formula; space group; theory; calculated band gap [eV]
ZrSi2O6; C2/c; HSE06; 5.88
Mg3Hg2Se5; I-4m2; G0W0 with spin-orbit coupling; 1.64